DFT results

At the revTPSS level, Al4Mn3 (space group No. 139) shows a density of 5.19 g/cm³ and a DOS at E_F of 0.59 per eV per atom.